DFT results

We ran rev-vdW-DF2 on outward fluorine transport at the WSi₂(112) surface (tetragonal phase, Si termination) (1.2 F nm⁻², initial state: lowest-energy site 2.15–4.3 Å deep, final state: lowest-energy site ≤ 2.15 Å deep) (remark: not checked against measurements; metastable, as a structure with a displaced host atom lies lower) and found that its rate prefactor ν at 300 °C is 6.3e+12 s⁻¹. We ran r2SCAN with semicore states on an In atom (bonded to 6 O at 2.08 to 2.37 Å) (the lower in coupling of 2 such) in amorphous InGaO_x (In/Ga = 3/1) (defect-free quenched configuration #3) (remark: such values missed their lab check, which had only other elements; a learned potential made the glass; the sign means little, as η is near 1) and found that its ¹¹⁵In NQCC (C_Q) is 159 MHz.